1. amorphous InGaZnO4, In atom (with a share of the trapped electrons; neighbours O at 2.19, 2.23, 2.35 and 2.36 Å; nearest metal Zn at 2.69 Å; 3.23 Å from the defect) at interstitial H (charge -1; as a hydroxyl; nearest metals Ga at 2.5 Å, In at 2.6 Å, Zn at 2.8 Å, Zn at 2.9 Å and In at 3.1 Å): HSE06 ΔSCF on r2SCAN geometries (remark: not checked against measurements; a learned potential made the glass; it may ionize in a larger cell; metals trap two of the electrons, and in HSE06 such forms are almost never as stable as charge +1; without the cell's charged background, about 0.2 eV higher per unit of positive charge) In 3d binding energy relative to the average for indium in the defect-free film -0.65 eV